Calculated properties

When As substituting for S in Th2N2S (space group P-3m1) (1 in 6) is calculated with mBEEF, the net spin moment of the cell is 0.935 μB and the largest spin moment on one atom is 0.183 μB.